Computed values

ωB97X-D3(BJ) predicts that gaseous GeCpCl3⁻ (doublet, anion of: trichloro(cyclopentadienyl)germane) has a zero point energy (ZPE) of 2.360 eV.